First-principles data

At the DFT-PBEsol level, the band of the O-H stretch of weakly hydrogen-bonded OH bonded to three La (one mode per cell) at the reacting site after the step O-H* + O-HfCl3* → (O)2HfCl2* + HCl (earlier: HfCl4 binds at O-H and loses Cl as HCl) on hydroxylated hexagonal La2O3(0001), with 10.0 OH per nm² (1.2 nm² cell) (remark: one of several forms of this termination; the product may have lower forms) shows a d_avg of the bonds involved in the stretching mode of 0.974 Å.

At the rev-vdW-DF2 level, Sn_3 on bare Ge(100)-p(2×2) featuring buckled surface dimers, no passivation (best structure from the search, no reaction with the substrate) (remark: the same calculation in r2SCAN+rVV10 missed its lab check; the flat form isn't level) shows an Eb/n relative to isolated adatoms (positive = attractive) of 0.31 eV and an energy required to detach a single atom from the cluster onto the bare surface as an isolated adatom of 0.41 eV.

According to PBEsol on HSE06 geometries, Hf on In's site next to Li on Zn's site in InGaZnO4 [P2/m] (Ga and Zn ordered in rows, charge +1, spin 1/2, on the In site with 6 O at a mean 2.19 Å, about C1 symmetry) has a sum of Ga atomic spin populations of -0.01 electrons, a sum of Hf atomic spin populations of 0.00 electrons, a sum of In atomic spin populations of 0.00 electrons, a sum of Li atomic spin populations of 0.00 electrons, a sum of O atomic spin populations of 0.94 electrons and a sum of Zn atomic spin populations of 0.07 electrons.

At the DD-r2SCAN level, Ni on the Ga site in GaP (ground-state configuration in each charge state) (remark: not checked against measurements) shows a relaxation volume for q = -2, EF at the VBM of -6.2 Å3, a relaxation volume at charge -2, Fermi level at the bottom of the conduction band of -0.5 Å3, a ∂E^f/∂ε_biax, (001) plane, tensile ε > 0, q = -2, EF = VBM of 41 meV/%, a strain derivative of the defect formation energy for uniaxial stress along [110] (tensile strain positive), charge state -2, EF at the VBM, minimum over defect orientations of 7 meV/% and a strain coefficient of the formation energy (tension positive) for uniaxial loading along [110] with free lateral relaxation, most positive over orientations, charge -2, Fermi level at EV of 33 meV/%.

At the r2SCAN + Landauer transport level, Si substituting for Al at the Σ5 (210)[001] symmetric tilt grain boundary in CsCl-type NiAl (2.73 solute atoms per nm²) (remark: this method missed its lab check on pure metals' clean boundaries; may not be converged) shows an increase in resistance-area product over the clean boundary of 0.060 fΩ m², a RA product of 0.877 fΩ m², a R̄ of 47.2 % and a specific Landauer conductance (per unit area) of 0.5378 ×10¹⁵ S/m².

According to DFT-r2SCAN, Hf on Zr's site at the coherent twin boundary through the cations on (111) in cubic ZrN [Fm3̄m, #225] has a hafnium Bader net charge at the nearest site to the fault plane of 1.85 e, a nearest-neighbour distance of Hf at the site closest to the fault plane of 2.315 Å, a Bader charge of Hf far from the fault of 2.15 e, a distance between Hf and its closest neighboring atom, far from the fault of 2.247 Å and a defect relaxation volume away from the fault, in the bulk-like region of -1.0 Å3.

According to r2SCAN+rVV10 on r2SCAN geometries, one impact of a neutral 5 eV F atom on initially bare Si(100), with buckled dimers (p(2×2)), after adding 13.5 F per nm² (incident along the normal, aimed at a point 0.1 Å from the highest Si atom, on a line that passes 1.30 Å from F 0.8 Å above the top and 1.50 Å from F 0.6 Å above the top, slab at 0 K) (remark: not checked against measurements; one trajectory, not a mean) has a permanent energy change from the F impact (relaxed slab with the F and any ejected species at rest, vs. untouched slab and free projectile) of -3.68 eV.

According to r2SCAN on r2SCAN+rVV10 geometries, reacted O2 (split into 2 × O (on Ta)) on pristine tantalum (110) substrate (adsorbed at a surface density of 0.81 × 10¹⁴ per cm²) (remark: other products may be lower) has a Φ_(surface+adsorbate) of 4.74 eV.

At the PBEsol (partly with r2SCAN force constants) + T-matrix and Boltzmann transport level, Gd on the Ga site in beta-Ga₂O₃ (Ga(oct) site, charge state 0, [defect] = 1 × 10²⁰ cm⁻³) (remark: the same calculation in r2SCAN missed its lab check) shows a mean defect scattering rate of 1.5 THz phonons of 25 ns⁻¹, a mean defect scattering rate of 2 THz phonons of 130 ns⁻¹, a mean defect scattering rate of 3 THz phonons of 100 ns⁻¹, a mean defect scattering rate of 4 THz phonons of 60 ns⁻¹ and a mean defect scattering rate of 6 THz phonons of 63 ns⁻¹.

At the B2GP-PLYP-D3(BJ)//ωB97X-D3(BJ) level, the gas-phase dissociation YCl3(NMe3) → YCl3 + NMe3 (remark: not checked against measurements) shows a D_0 of 1.87 eV.

At the DFT-r2SCAN level, an As DB (backed by 2 Ga) near the Al₂O₃/GaAs(001) interface (As-terminated GaAs) (0.7 Å into the GaAs from interface 1, the upper As-terminated (001) face of GaAs against Al2O3, total charge +1, reaction: As-H → bare As + H in a nearby bond) (remark: one path at one site in one model; a route with other bond changes is lower; the bonds that change differ from those named; only H's modes are counted; not checked against measurements) shows a zero-point energy correction to the forward activation energy, with hydrogen of -0.108 eV, a ZPE correction to the forward barrier (D) of -0.076 eV, a ZPVE correction to the reverse reaction barrier with H of -0.092 eV, a ZPE correction to the reverse activation energy (D) of -0.065 eV, a zero-point vibrational energy (ZPVE) correction to the energy of reaction, with H of -0.016 eV and a ΔZPE of reaction for D of -0.011 eV.

At the r2SCAN+rVV10 level, the reaction SiH2Cl2(g) → SiH2Cl* + Cl* (dissociative adsorption; SiH2Cl goes to the Ge atom and Cl to the Ga atom) at the two atoms of one dimer (bare Ge and bare Ga) on hydrogen-passivated (2×1) reconstruction of the germanium (001) surface, outside the reaction site (2.56 nm² simulation cell) shows a TS distance between the Si and Ge atoms that become bonded of 2.76 Å, a TS distance between the Cl and Ga atoms that become bonded of 2.48 Å, a R(Si-Cl) in the transition-state geometry, bond broken of 2.23 Å and a lower bound on the imaginary mode frequency at the first-order saddle point of 101 1/cm.

According to RPBE on rescaled r2SCAN geometries, a free-standing 0.67 nm thick (101) film of tetragonal Os₂Al₃ [I4/mmm, #139] (atomic layers: 11, termination: Al on both faces, as-cut spacing to next Al layer: 0.59 Å) has a DOS at EF of 0.561 states/(eV atom).

At the rev-vdW-DF2 level, SiH2Cl2 adsorbed on Si-terminated tetragonal WSi2(112) precovered with 18.5 W per nm² (1.24 nm² cell) (remark: the surface itself rearranges; an adsorbed state may be short-lived; it may split as it lands; the layer is metastable) shows a q_Bader(ads) of -1.13 e, a Δφ on adsorption of -0.04 eV and a highest adsorbate normal-mode frequency (harmonic approximation) of 1584 1/cm.

According to DFT-HSE06, Ag on the Al site in α-Al₂O₃ (total spin moment of 1 μB in the -1 charge state and 0 μB in the -2 charge state) has a ΔQ (-1/-2) of 3.95 amu^½ Å and a largest single-atom relaxation between charge states -1 and -2 of 0.35 Å.

According to DFT-HSE06, V_O + H near the interface of a-ZrO₂ on a-Al₂O₃ (z = 1.9 Å into amorphous Al₂O₃, with z = 0 at interface 1) (remark: one site in one model; a lower structure may be missing; the passivant doesn't stay bonded at the defect; includes a wider rearrangement of the stack; not checked against measurements) has a ΔE_pass relative to H₂ molecules, EF at mid-gap of a-ZrO₂ (negative = exothermic) of -0.47 eV.

At the DFT-r2SCAN level, W substituting for Cu at the (211) twin boundary in θ-CuAl₂ (solute coverage of one atom per 0.74 nm²) (remark: not checked against measurements; may depend strongly on the coverage) shows an effect of solute on work of separation, per solute atom, Rice-Wang (positive = cohesion-enhancing, negative = embrittling), without solute rearrangement to other surface sites of 0.14 eV, a segregation-induced change in ideal work of fracture per unit area, solute staying at its as-cleaved site of 0.03 J m⁻² and an E(solute at its as-cleaved free-surface site) − E(solute substituted in bulk CuAl₂) of -0.60 eV.

At the r2SCAN on HSE06 geometries level, a complex of Mn on the Ga site and a vacancy on the N sublattice in GaN (charge -1, spin 2, about C1 symmetry, nucleus: N with 4 Ga at 1.94 to 1.95 Å, 4.31 Å from the atom with the most spin) (remark: may be spin-contaminated) shows an e²Qq/h (¹⁴N) of 0.25 MHz and a net unpaired spin inside the atomic Voronoi polyhedron of -0.028 electrons.

According to r2SCAN molecular dynamics, the recoil ejection of H3O from the surface of initially bare amorphous HfO2, then modified (added HBr: 10.0 per nm²) (kick along the outward normal to the group H3O as a whole, which has no covalent bonds to the surface and whose O lies 1.36 Å below the highest atom, 1.19 nm² cell at 0 K, one trajectory after a recoil of 6.074 eV) (remark: a learned potential made the glass) has a rise in potential energy 49.96 fs into the simulation of 2.11 eV, a rise in potential energy 58.13 fs into the simulation of 2.62 eV, a rise in potential energy 67.2 fs into the simulation of 3.09 eV and a rise in potential energy 76.55 fs into the simulation of 3.46 eV.

At the LAK on r2SCAN geometries level, a Zn atom (bonded to 4 O; 3.92 Å from the defect) at interstitial H (charge +1; as a hydroxyl; nearest metals Zn at 2.4 Å, Zn at 2.4 Å, Zn at 2.5 Å, Zn at 2.6 Å and Zn at 2.8 Å) in amorphous Ga-Zn oxide (Ga:Zn = 1:5) (remark: such values missed their lab check; a learned potential made the glass; includes a lasting rearrangement of the glass; the sign means little, as η is near 1) shows an electric quadrupole interaction constant C_Q(⁶⁷Zn) of 18.0 MHz.

At the r2SCAN-D4//rev-vdW-DF2 level, solid Os(C11H17)(C7H5F6) (C11H17 has SMILES CCc1c(C)c(C)[c-](C)c1C, C7H5F6 has SMILES C=C(C=C([CH2-])C(F)(F)F)C(F)(F)F) (molecular crystal, space group P21, 2 formula units per primitive cell, hypothetical packing copied from the Ru analogue) (remark: the same calculation in rev-vdW-DF2 missed its lab check on differences between like compounds) shows an energy of sublimation in the static-lattice approximation of 99.8 kJ/mol, a sublimation enthalpy at 298 K from the static energy with a −2RT correction of 94.9 kJ/mol and a D4 contribution to ΔE_sub (static) of 69.3 kJ/mol.

According to HISS, C on the O site in rutile SnO₂ (total spin moment of 1 μB in the +5 charge state and 0 μB in the +4 charge state, with a metastable structure in the +5 charge state) (remark: it has rearranged away from the named sites; one charge is never the lowest (negative U); the same atoms are lower as another defect; a lower electronic state was found; an unsure charge correction; such values missed their lab check) has a reorganization energy in charge state +5, from the optimized geometry of charge state +4 of 2.04 eV, a mean number of phonons emitted (Huang–Rhys factor) on relaxing in charge state +5 from the charge +4 geometry of 74, an energy of the effective phonon mode at charge +5, 1D configuration coordinate for the +5/+4 transition of 25 meV, a reorganization energy in charge state +4, from the optimized geometry of charge state +5 of 1.71 eV, a mean number of phonons emitted (Huang–Rhys factor) on relaxing in charge state +4 from the charge +5 geometry of 47 and an energy of the effective phonon mode at charge +4, 1D configuration coordinate for the +5/+4 transition of 33 meV.

At the ωB97X-D3(BJ) level, the reactant complex of the gas-phase oxidative addition Ir(hfac)(CO) + HCl → IrH(hfac)Cl(CO) (singlet; hfac: hexafluoroacetylacetonate) shows a chlorine–hydrogen distance for the bond that the reaction cleaves of 1.29 Å, a Cl-H Mayer bond order (bond broken by the reaction) of 0.93, a d(Ir–Cl) for the bond formed by the reaction of 2.35 Å, a Mayer bond order of the Ir–Cl bond formed in the reaction of 0.52, a d(Ir–H) for the bond formed by the reaction of 2.80 Å and a Mayer bond order of the Ir–H bond formed in the reaction of 0.00.

At the DFT-r2SCAN level, cleavage through a sheet of N on Si sites in the (111) plane of cubic CoSi₂ [Fm3̄m, #225] (fluorite prototype, 2.05 N/nm² or 1 per 4 primitive cells in the plane, uncharged cell, cleavage between planes with d = 1.53 Å, Si outermost on both fracture surfaces) (remark: r2SCAN probably overstates the clean faces' magnetism) shows an unrelaxed cleavage energy at full separation of 3.467 J m⁻².